Simulation summary

Ba4As2Br (R-3m), (0001) surface plane by r2SCAN => r²SCAN adsorption energy E_ads of molecularly adsorbed NH3 -0.59 eV
CoNiB2 (P21/m), (210) surface by r2SCAN => r²SCAN adsorption energy E_ads of molecularly adsorbed NH3 -1.00 eV
LaCoSn2 (Cmcm), (131) surface plane by r2SCAN => r²SCAN adsorption energy E_ads of molecularly adsorbed NH3 -0.92 eV
CaAgP (P6_3/mmc), (10-11) surface plane by r2SCAN => r²SCAN adsorption energy E_ads of molecularly adsorbed NH3 -0.91 eV
HfTi2C3 (P-3m1), (10-12) surface plane by r2SCAN => r²SCAN adsorption energy E_ads of molecularly adsorbed NH3 -0.95 eV
Sr2C2O (Pnma), (001) surface plane by r2SCAN => r²SCAN adsorption energy E_ads of molecularly adsorbed NH3 -0.63 eV
Ga3Al5Ge6SiAs9 (Cm), (010) surface plane by r2SCAN => r²SCAN adsorption energy E_ads of molecularly adsorbed NH3 -1.64 eV
Nd2TbTaN4 (C2/c), (20-1) surface by r2SCAN => r²SCAN adsorption energy E_ads of molecularly adsorbed NH3 -0.70 eV
CaSn (Cmcm), (010) surface plane by r2SCAN => r²SCAN adsorption energy E_ads of molecularly adsorbed NH3 -0.78 eV
MgMnAl4Te8 (P-4), (110) surface plane by r2SCAN => r²SCAN adsorption energy E_ads of molecularly adsorbed NH3 -1.43 eV
Y5AlTe4 (C2/m), (31-2) surface by r2SCAN => r²SCAN adsorption energy E_ads of molecularly adsorbed NH3 -1.07 eV
ThAs2 (Pnma), (210) surface by r2SCAN => r²SCAN adsorption energy E_ads of molecularly adsorbed NH3 -1.10 eV
β-WB, (111) surface plane by r2SCAN => r²SCAN adsorption energy E_ads of molecularly adsorbed NH3 -1.23 eV
BaSr2As2 (P-3m1), (01-11) surface plane by r2SCAN => r²SCAN adsorption energy E_ads of molecularly adsorbed NH3 -0.70 eV
Fe4AlSi3 (R3), (10-11) surface by r2SCAN => r²SCAN adsorption energy E_ads of molecularly adsorbed NH3 -0.90 eV
LuNiSn (Pnma), (101) surface plane by r2SCAN => r²SCAN adsorption energy E_ads of molecularly adsorbed NH3 -1.23 eV